LAK on r2SCAN geometries gives SiGe (F-43m) with In on 1.56% of the Si sites (3.7×10²⁰ cm⁻³) (ordered alloy, periodic array of neutral dopants, at the undoped r2SCAN lattice, no spin-orbit coupling) (remark: the same calculation in HSE06 missed its lab check) a calculated host band gap change from the same number of free holes alone (jellium countercharge, no dopant atoms) of 0.007 eV, an optical mass m_opt with the acceptors replaced by host atoms and jellium at the same hole count of 0.314 m0 and a bare plasma frequency ω_p of the pristine host at equal hole density in a uniform neutralising background of 1.27 eV.